Computed values

We ran r2SCAN on Ti [P63/mmc] ([10-10] tensile deformation with full transverse and shear relaxation) (remark: in r2SCAN the structure is unstable, or nearly so, even before it's strained; run without spin, though a magnetic state lies lower at the highest stress) and found that its strain energy (at 1% tensile strain) is 0.8 meV/atom, its strain energy (at 2.5% tensile strain) is 4.5 meV/atom, its strain energy (at 5% tensile strain) is 16.8 meV/atom, its strain energy (at 7.5% tensile strain) is 35.4 meV/atom, its strain energy (at 10% tensile strain) is 58.6 meV/atom and its strain energy (at 12.5% tensile strain) is 84.2 meV/atom.